DFT results

Task: estimate the r²SCAN+rVV10 result for Cr₄ZnCuTe₈ (F-43m).
Answer: mean atoms-in-molecules (AIM) charge on Cu 0.24 e, mean atoms-in-molecules (AIM) charge on Zn 0.57 e, mean atoms-in-molecules (AIM) charge on Cr 1.01 e and mean atoms-in-molecules (AIM) charge on Te -0.60 e

Task: estimate the DFT-r2SCAN result for Pb₃AlF₉·H₂O (P-1).
Answer: B/G ratio 2.47, longitudinal wave velocity 3.57 km/s, transverse elastic wave velocity vt 1.83 km/s, average acoustic velocity 2.05 km/s, Debye temperature (ΘD) 260 K and minimum phonon thermal conductivity 0.73 W/m-K